r2SCAN gives Ti6Al2O [P-3m1, no. 164] (remark: metallic, and in good metals electrons carry most of the heat) a B/G ratio of 3.27, a compressional wave velocity of 6.69 km/s, a transverse sound velocity of 3.12 km/s, a mean acoustic wave velocity of 3.51 km/s, a θ_Debye of 424 K and a glass limit of κ_lat of 1.2 W m⁻¹ K⁻¹.
r2SCAN predicts that FePd5Pt6 [Immm, no. 71] has a ρ × λ (worst axis) of 10.1 ×10⁻¹⁶ Ω m² and a spin polarisation of the current of 36 %.
r2SCAN+rVV10 predicts that C6H16F2N4O2 [P1] has an enthalpy of formation of -0.6 eV per atom.
r2SCAN gives NdTmS3 [P21/m, no. 11] a bulk modulus K of 84 GPa.
r2SCAN+rVV10 gives ZnIn2Se3S [P1] a Zn 3d orbital occupancy per atom of 10, a centre of gravity of the occupied Zn 3d states with respect to the top of the valence band of -6.28 eV, an In 5s orbital occupancy per atom of 1.0, a centre of gravity of the occupied In 5s states with respect to the top of the valence band of -5.99 eV, an In 5p orbital occupancy per atom of 1.6 and a Se 4p orbital occupancy per atom of 4.7.
r2SCAN gives Ca2PdGa7 [P-4m2, no. 115] a real part ε_1 of the complex permittivity for 633 nm light of -0.54 and an ε″(633 nm) of 30.
r2SCAN predicts that TiTaSi2As2 [P4mm, no. 99] has a C11 of 283 GPa, a C12 of 95.8 GPa, a C13 of 74.5 GPa, a C33 of 314 GPa, a C44 of 83.4 GPa and a C66 of 148 GPa.
r2SCAN gives AgGa3Al4 [Imm2] a N_4d(E_F) of Ag in states/(eV·Ag atom) of 0.065, a N_4s(E_F) of Ga in states/(eV·Ga atom) of 0.086, a N_4p(E_F) of Ga in states/(eV·Ga atom) of 0.33 and a N_3p(E_F) of Al in states/(eV·Al atom) of 0.24.